First-principles data

| crystal | case | theory | remark | mean length of the stretching bonds [Å] | Cartesian force constant between the bond's two atoms (along the bond) [eV/Å²] |
|---|---|---|---|---|---|
| hydroxylated α-cristobalite SiO2(101) (single silanols, 4.9 OH/nm²) | band of the antisymmetric C-H stretch of CH3 bonded to O (4 modes per cell) at the reacting site after the step O-Hf(OMe)3* + H2O → O-Hf(OH)(OMe)2* + MeOH (earlier: Hf(OMe)4 monomer binds at O-H and loses OMe as MeOH), slab model with a cell area of 1.6 nm² | r2SCAN+rVV10 | the product may have lower forms | 1.095 | 29.1 |